Calculated properties

Compound	Space group	Method	dω/dP of the highest-frequency phonon [cm-1/GPa]	Mode Grüneisen parameter γ of the highest optical phonon	Smallest Gruneisen parameter of phonon modes at 50 cm-1 and above	Elastic bulk modulus [GPa]
YIrSn	Pnma	r2SCAN meta-GGA	3.1	1.98	0.8	126